1L-PdS₂/1L-WSSe was studied in HSE06 with r²SCAN's spin-orbit shift, where its calculated energy gap of WSSe equals 1.90 eV and its calculated energy gap of PdS₂ equals 2.21 eV.

Within r²SCAN+rVV10, an orthorhombic WTe₂ (001)/hexagonal Ti₅Si₃ (101̄1) junction is found to have a work of separation of 1.32 J/m², a minimum interfacial distance of 2.71 angstrom and a ΔΦ (WTe₂ relative to Ti₅Si₃) of 0.856 eV.

a tetragonal CaGeN₂ (110)/rhombohedral Al₂O₃ (112̄3) junction was studied in r²SCAN+rVV10, where its work of separation equals 2.01 J/m², its minimum interfacial distance equals 1.81 angstrom and its interface dipole Δ equals -0.736 eV.

Fm-3m Au(110) on Pnma SrHfO3(001), fit 2 was studied in r²SCAN+rVV10 (remark: this method failed a lab check: work of separation), where its work of separation equals 1.15 J/m².

Within r²SCAN+rVV10, single-layer GeSe supported on Au (100) is found to have an unrelaxed W_sep of 1.13 J/m², an interlayer spacing at the contact of 2.61 angstrom, a WF of the contact of 5.12 eV and a vacuum level shift on adding the 2D layer of -0.681 eV.

Fm-3m Al(111) on Fm-3m Ni(111), fit 2 was studied in r²SCAN+rVV10, where its work of separation equals 4.02 J/m², its minimum interfacial distance equals 2.25 angstrom and its ΔΦ (Al relative to Ni) equals -0.921 eV.

Within r²SCAN+rVV10, a cubic ScRh₃ (111)/cubic Al (111) junction is found to have a work of separation of 4.70 J/m², a minimum interfacial distance of 2.47 angstrom and a ΔΦ (ScRh₃ relative to Al) of 0.179 eV.

a hexagonal NbGe₂ (101̄0)/tetragonal MgF₂ (110) junction was studied in r²SCAN+rVV10 (remark: this method failed a lab check: work of separation), where its work of separation equals 0.924 J/m².

Pm-3m SrTiO3(110) on P21/m Bi2In4S9(001) was studied in r²SCAN+rVV10 with HSE06 band edges, where its barrier height for holes going from SrTiO₃ to Bi₂In₄S₉ equals -1.36 eV and its barrier height for electrons going from Bi₂In₄S₉ to SrTiO₃ equals -0.327 eV.

a 4H SiC (0001)A/cubic Cu₂O (111) junction was studied in r²SCAN+rVV10, where its work of separation equals 3.59 J/m², its minimum interfacial distance equals 1.66 angstrom and its interface dipole Δ equals 1.56 eV.

Within r²SCAN+rVV10, a hexagonal Re (101̄0)/monoclinic La₂Si₂O₇ (001) junction (remark: this method failed a lab check: work of separation) is found to have a work of separation of 1.59 J/m².

Within r²SCAN+rVV10 with HSE06 band edges, 4H SiC (112̄0) covered by cubic SrTe (100) is found to have a barrier height for holes going from SrTe to SiC of 0.953 eV and a barrier height for electrons going from SiC to SrTe of 0.00897 eV.

Within r²SCAN+rVV10, a tetragonal CdZnTe₂ (112) [zincblende (110)]/orthorhombic BaCu₂S₂ (001) junction is found to have a work of separation of 0.717 J/m², a minimum interfacial distance of 2.33 angstrom and an interface dipole Δ of -0.265 eV.

a hexagonal ScAl₃C₃ (101̄4)/orthorhombic TiP₂S₆ (110) junction was studied in r²SCAN+rVV10, where its work of separation equals 1.53 J/m², its minimum interfacial distance equals 1.76 angstrom and its interface dipole Δ equals -0.785 eV.

a cubic YPtSb (110)/tetragonal SnO₂ (100) junction was studied in r²SCAN+rVV10, where its work of separation equals 1.67 J/m², its minimum interfacial distance equals 2.05 angstrom and its interface dipole Δ equals -2.16 eV.

Within r²SCAN+rVV10, a cubic TbMg (100)/tetragonal Cu₂ZnSnS₄ (100) junction (remark: this method failed a lab check: work of separation) is found to have a work of separation of 3.87 J/m².